KCu3P3O8F6 in C2/c by r2SCAN → compression modulus 33 GPa